Calculated properties

Formula, Space group, Functional, Result
Ca6Pd2Au, Immm, DFT-r2SCAN, Fermi-level density of states g(EF) in the presence of SOC 0.59 per eV per atom
Mn4Fe2Sb3, P-4m2, DFT-r2SCAN, Fermi-level density of states g(EF) in the presence of SOC 0.28 per eV per atom
Hf4Rh2In5, P2/m, DFT-r2SCAN, Fermi-level density of states g(EF) in the presence of SOC 0.38 per eV per atom
La2Ir3CuAs4, P-4m2, DFT-r2SCAN, Fermi-level density of states g(EF) in the presence of SOC 0.49 per eV per atom
CoIrPt2, R3m, DFT-r2SCAN, Fermi-level density of states g(EF) in the presence of SOC 1.18 per eV per atom; spin-orbit-corrected cohesive energy E_coh 5.33 eV per atom
VPd5Pt6, Immm, DFT-r2SCAN, Fermi-level density of states g(EF) in the presence of SOC 1.25 per eV per atom
BiCu3O4, Pm-3n, DFT-r2SCAN, Fermi-level density of states g(EF) in the presence of SOC 0.34 per eV per atom
W2CrRh9, P4/mmm, DFT-r2SCAN, Fermi-level density of states g(EF) in the presence of SOC 0.73 per eV per atom; spin-orbit-corrected cohesive energy E_coh 5.72 eV per atom